DFT results

Compound  Symmetry  System  Method  Remark  Computed smallest direct gap [eV]
ScCu3In2O6  C2/m  +0.5% uniaxial strain along [010]  PBEsol  -  1.368
orthorhombic InAlPSb  Pmm2, orthorhombic  -  RPBE  doubtful: the gap is so narrow that the bands may be crossed or inverted  0.139